DFT results

crystal, system, method, remark, result
a free-standing (-101) film of 8 cation layers cut from monoclinic (P21/c) ZrO2, "at -1.5% biaxial strain, bare", HSE06 on r²SCAN+rVV10 geometries, not checked against measurements; the k-mesh can miss a band edge, "χ (bulk CBM, two-surface average) 2.33 eV"
"freestanding HfO2 membrane with (210) faces and 7 cation layers, derived from the antipolar orthorhombic Pbca polymorph", "indexed on a 10.0 × 5.2 × 5.0 Å cell, bare", r²SCAN+rVV10, not checked against measurements; the k-mesh can miss a band edge, "χ (from bulk CBM, face with higher E_vac) 1.58 eV; electron affinity from the bulk CBM at the surface with the lower vacuum level 1.47 eV"
"freestanding Hf0.5Zr0.5O2 membrane with (-111) faces and 10 cation layers, derived from the monoclinic P21/c polymorph", "Hf and Zr in alternate planes, bare", r²SCAN+rVV10, not checked against measurements; the k-mesh can miss a band edge, "χ (from bulk CBM, face with higher E_vac) 2.98 eV; electron affinity from the bulk CBM at the surface with the lower vacuum level 2.93 eV"
6-cation-layer unsupported (001) slab of anatase TiO2 (space group I41/amd), "2×2 cell, with 3 × (O replaced by 2 F) on each face per 57 Å² cell", r²SCAN+rVV10, not checked against measurements; the k-mesh can miss a band edge, "χ (bulk CBM, two-surface average) 6.43 eV"